First-principles data

amorphous Si3N4 with 4.3 NH2/nm² and 4.3 NH/nm² vs amorphous SiO2 with 4.1 OH/nm², initial uptake of tricarbonyl(1,3-cyclohexadiene)ruthenium with no inhibitor, precursor at 10 Pa by transition-state theory on r2SCAN+rVV10 (no better than guessing on published processes) (remark: this method missed its lab check on sticking probabilities; first steps on ideal surfaces, not a film's selectivity; one patch of a glass that a learned potential made; the limits are for a further step that takes 1 s or no time; the slab has a lower form; this approach missed its lab check on selectivity; uptake on SiO2 may be too low) => lower bound on log10 of the Si3N4:SiO2 uptake-rate ratio at 150 °C -10.9, lower bound on log10 of the Si3N4:SiO2 uptake-rate ratio at 250 °C -8.7, lower bound on log10 of the Si3N4:SiO2 uptake-rate ratio at 350 °C -7.1, upper limit of log10 of the uptake rate on Si3N4 over that on SiO2 at 150 °C -3.1, upper limit of log10 of the uptake rate on Si3N4 over that on SiO2 at 250 °C 0.0, upper limit of log10 of the uptake rate on Si3N4 over that on SiO2 at 350 °C 0.0